Computed values

Calculations on the gas-phase dissociative ionization e⁻ + Co(CO)(NO)(NMe3) → Co(CO)(NO)⁺ + NMe3 + 2 e⁻ with B2GP-PLYP-D3(BJ)//ωB97X-D3(BJ) (remark: not checked against measurements) yield a thermochemical threshold energy at 0 K of 8.01 eV. Calculations on the gas-phase dissociative electron attachment e⁻ + La(OH)(OEt)2 → La(OEt)2 + OH⁻ with CCSD(T)//ωB97X-D3(BJ) (remark: not checked against measurements) yield a thermochemical threshold energy at 0 K of 3.36 eV. Calculations on the gas-phase dissociative ionization e⁻ + SiCl3(iPr-amd) → SiCl2(iPr-amd)⁺ + Cl + 2 e⁻ (iPr-amd: N,N'-diisopropylacetamidinato) with r²SCAN-D4//ωB97X-D3(BJ) (remark: not checked against measurements) yield a thermochemical threshold energy at 0 K of 9.07 eV. With r²SCAN-D4//ωB97X-D3(BJ), we obtain for the gas-phase EI fragmentation BCl$_{2}$(NiPr$_{2}$) + e⁻ → [NiPr$_{2}$]⁺ (rearrangement ion) + BCl$_{2}$ + 2e⁻ (remark: not checked against measurements) a thermochemical threshold energy at 0 K of 9.53 eV. With B2GP-PLYP-D3(BJ)//ωB97X-D3(BJ), we obtain for the reaction TeH(NiPr$_{2}$)(g) + e⁻ → Te(NiPr$_{2}$)(g) + H⁻(g) (remark: not checked against measurements) a thermochemical threshold energy at 0 K of 1.80 eV. With PBE0-D3(BJ)//ωB97X-D3(BJ), we obtain for the gas-phase ion-pair formation e⁻ + ScH(iPr)2 → Sc(iPr)2⁺ (rearranged) + H⁻ + e⁻ (remark: not checked against measurements) a thermochemical threshold energy at 0 K of 7.29 eV. Calculations on the gas-phase dissociative ionization e⁻ + MnCp(CO)2(NH3) → MnCp(CO)2 + NH3⁺ + 2 e⁻ with r²SCAN-D4//ωB97X-D3(BJ) (remark: not checked against measurements; the double hybrid and the other functionals disagree; a ground state's spin is unsure) yield a thermochemical threshold energy at 0 K of 11.12 eV. Calculations on the gas-phase ion-pair formation e⁻ + GeEt4 → GeEt3⁺ + C2H5⁻ + e⁻ with CCSD(T)//ωB97X-D3(BJ) (remark: not checked against measurements) yield a thermochemical threshold energy at 0 K of 9.68 eV. With r²SCAN-D4//ωB97X-D3(BJ), we obtain for the gas-phase dissociative ionization e⁻ + ScCl3(PMe3) → ScCl3⁺ + PMe3 + 2 e⁻ (remark: not checked against measurements) a thermochemical threshold energy at 0 K of 12.25 eV. With ωB97M-V//ωB97X-D3(BJ), we obtain for the gas-phase dissociative electron attachment e⁻ + Te(NH2)(NEt2) → Te(NH2)⁻ + NEt2 (remark: not checked against measurements) a thermochemical threshold energy at 0 K of 0.24 eV. Calculations on the reaction ZnCl(OAc)(g) + e⁻ → Zn(OAc)(g) + Cl⁻(g) with CCSD(T)//ωB97X-D3(BJ) (remark: not checked against measurements) yield a thermochemical threshold energy at 0 K of 0.99 eV. Calculations on the gas-phase dissociative electron attachment e⁻ + Pt(MeCp)HMe2 → Pt(MeCp)Me2⁻ + H with r²SCAN-D4//ωB97X-D3(BJ) (remark: not checked against measurements) yield a thermochemical threshold energy at 0 K of 1.32 eV. With r²SCAN-D4//ωB97X-D3(BJ), we obtain for the gas-phase dissociative ionization e⁻ + Sc(NH2)(OEt)2 → Sc(NH2)(OEt) + OEt⁺ (rearranged) + 2 e⁻ (remark: not checked against measurements) a thermochemical threshold energy at 0 K of 11.24 eV. Calculations on the gas-phase dissociative ionization e⁻ + SbMe2(NEtMe) → SbMe2 + NEtMe⁺ (rearranged) + 2 e⁻ with ωB97M-V//ωB97X-D3(BJ) (remark: not checked against measurements) yield a thermochemical threshold energy at 0 K of 7.38 eV. With B2GP-PLYP-D3(BJ)//ωB97X-D3(BJ), we obtain for dissociative electron ionisation of isolated Cr(CO)$_{4}$(NH$_{3}$) (products: Cr(CO)$_{3}$(NH$_{3}$), CO⁺, 2 e⁻) (remark: not checked against measurements) a thermochemical threshold energy at 0 K of 15.77 eV. Calculations on the gas-phase dissociative ionization e⁻ + LaCl2(NEt2) → LaCl(NEt2) + Cl⁺ + 2 e⁻ with CCSD(T)//ωB97X-D3(BJ) (remark: not checked against measurements) yield a thermochemical threshold energy at 0 K of 18.20 eV. With ωB97M-V//ωB97X-D3(BJ), we obtain for the gas-phase dissociative ionization e⁻ + YCp2(SH) → YCp2 + SH⁺ + 2 e⁻ (remark: not checked against measurements) a thermochemical threshold energy at 0 K of 14.72 eV. Calculations on the gas-phase dissociative electron attachment e⁻ + Ti(NMe2)3(OSiH3) → Ti(NMe2)3 + SiH3O⁻ with B2GP-PLYP-D3(BJ)//ωB97X-D3(BJ) (remark: not checked against measurements) yield a thermochemical threshold energy at 0 K of 2.47 eV. With B2GP-PLYP-D3(BJ)//ωB97X-D3(BJ), we obtain for the gas-phase dissociative ionization e⁻ + P(SiMe3)Cl2 → PCl2⁺ + SiMe3 + 2 e⁻ (remark: not checked against measurements) a thermochemical threshold energy at 0 K of 11.50 eV. Calculations on the gas-phase dissociative ionization e⁻ + PdCl2(tmeda) → PdCl2⁺ + tmeda + 2 e⁻ (tmeda: tetramethylethylenediamine) with B2GP-PLYP-D3(BJ)//ωB97X-D3(BJ) (remark: not checked against measurements) yield a thermochemical threshold energy at 0 K of 14.21 eV. With CCSD(T)//ωB97X-D3(BJ), we obtain for the gas-phase dissociative ionization e⁻ + SnCl(NMe2) → SnCl + NMe2⁺ (rearranged) + 2 e⁻ (remark: not checked against measurements) a thermochemical threshold energy at 0 K of 8.61 eV. With r²SCAN-D4//ωB97X-D3(BJ), we obtain for the gas-phase dissociative ionization e⁻ + MnCp(CO)2(PF3) → MnCp(CO)(PF3) + CO⁺ + 2 e⁻ (remark: not checked against measurements; the double hybrid and the other functionals disagree; a ground state's spin is unsure) a thermochemical threshold energy at 0 K of 16.40 eV. With r²SCAN-D4//ωB97X-D3(BJ), we obtain for the gas-phase ion-pair formation e⁻ + InCl(NMe2)2 → InCl(NMe2)⁻ + NMe2⁺ (rearranged) + e⁻ (remark: not checked against measurements) a thermochemical threshold energy at 0 K of 5.42 eV. With ωB97M-V//ωB97X-D3(BJ), we obtain for the gas-phase dissociative electron attachment e⁻ + SeMe(NHtBu) → Se(NHtBu) + CH3⁻ (remark: not checked against measurements) a thermochemical threshold energy at 0 K of 2.21 eV. Calculations on the gas-phase dissociative ionization e⁻ + SbH2(NHtBu) → SbH2 + NHtBu⁺ (rearranged) + 2 e⁻ with CCSD(T)//ωB97X-D3(BJ) (remark: not checked against measurements) yield a thermochemical threshold energy at 0 K of 7.40 eV. With PBE0-D3(BJ)//ωB97X-D3(BJ), we obtain for the gas-phase dissociative electron attachment e⁻ + CoF(iPr-amd) → Co(iPr-amd) + F⁻ (iPr-amd: N,N'-diisopropylacetamidinato) (remark: not checked against measurements) a thermochemical threshold energy at 0 K of 2.36 eV. Calculations on the gas-phase dissociative electron attachment e⁻ + AlCl2(iPr-amd) → AlCl2 + iPr-amd⁻ (iPr-amd: N,N'-diisopropylacetamidinato) with ωB97M-V//ωB97X-D3(BJ) (remark: not checked against measurements) yield a thermochemical threshold energy at 0 K of 3.62 eV. With r²SCAN-D4//ωB97X-D3(BJ), we obtain for the gas-phase dissociative electron attachment e⁻ + SnCl3(hfac) → SnCl3⁻ + hfac (hfac: hexafluoroacetylacetonato) (remark: not checked against measurements) a thermochemical threshold energy at 0 K of -1.04 eV. With CCSD(T)//ωB97X-D3(BJ), we obtain for the gas-phase dissociative electron attachment e⁻ + MnI(CO)3 → MnI(CO)2⁻ + CO (remark: not checked against measurements; some of this molecule's thresholds have a large triples correction; a ground state's spin is unsure) a thermochemical threshold energy at 0 K of -0.63 eV. Calculations on the gas-phase dissociative ionization e⁻ + NbCl4(NHMe) → NbCl4 + NHMe⁺ (rearranged) + 2 e⁻ with CCSD(T)//ωB97X-D3(BJ) (remark: not checked against measurements; some of this molecule's thresholds have a large triples correction) yield a thermochemical threshold energy at 0 K of 8.74 eV. With CCSD(T)//ωB97X-D3(BJ), we obtain for the gas-phase ion-pair formation e⁻ + BMe2(CH2SiMe3) → BMe2⁺ + CH2SiMe3⁻ + e⁻ (remark: not checked against measurements) a thermochemical threshold energy at 0 K of 9.66 eV. Calculations on the gas-phase dissociative electron attachment e⁻ + GeH3(hmds) → GeH2(hmds) + H⁻ (hmds: bis(trimethylsilyl)amido) with PBE0-D3(BJ)//ωB97X-D3(BJ) (remark: not checked against measurements) yield a thermochemical threshold energy at 0 K of 2.74 eV.